- Cu$_2$O(111) (clean surface), surface Cu atom (bonded to O, and to Zn of the adsorbate; 1.2 Å below the adsorbate-free surface's top heavy atom) beside reacted ZnEt2 (split into C2H5Zn (on Cu and O) and C2H5O (with O from the slab, with no bond to the surface)), coverage 0.81 per nm²: PBEsol ΔSCF on r²SCAN+rVV10 geometries (remark: its lab check passed, but had no case like this; another termination may be more stable; the surface is metastable, as it has a lower form; includes a rearrangement of the slab; other products may be lower; less sure for a transition metal in a compound) Cu 2p3/2 CLS relative to the substrate component 0.45 eV